AlCa2FO9Si2Ti (P1, No. 1) | DFT (r2SCAN) | modulus of rigidity: 74.9 GPa | tensile modulus: 189 GPa | Poisson coefficient: 0.26 | volumetric mass density: 3.47 g/cc | bulk modulus (K): 127 GPa | universal anisotropy factor A_U: 1.1